Simulation summary

Within r2SCAN+rVV10, the (021) surface plane of orthorhombic strontium hafnium titanium oxide (Sr4HfTi3O12) (Cmmm) is found to have a surface energy σ of 1.59 J/m2. tetragonal ThP2S6 (P42/m) was studied in HSE, where its theoretical band-gap energy equals 3.50 eV. Within r2SCAN, with independent particles, tetragonal gadolinium silver antimonide (GdAgSb2) (P4/nmm) (gap: HSE06, wavelength: 365, period: 100, width: 30, height: 150) is found to have a refractive index n of the film at 365 nm of 2.81 and an imaginary refractive index k of the film at 365 nm of 2.64. The (112) surface of Ti2Si (I4/mcm) was studied in GGA-PBEsol, where its WF equals 3.76 eV.